r2SCAN on r2SCAN+rVV10 geometries predicts that a free-standing (101) film of 6 cation layers cut from anatase (I41/amd) TiO2 (2×1 cell, bare, doped with 2 Nd for Ti and 1 O vacancy per 39 Å² cell, dopants in the outermost cation layer) (remark: the same calculation in r2SCAN+rVV10 missed its lab check) has a neodymium segregation energy relative to the mid-slab position, negative values favorable of -0.175 eV per Nd.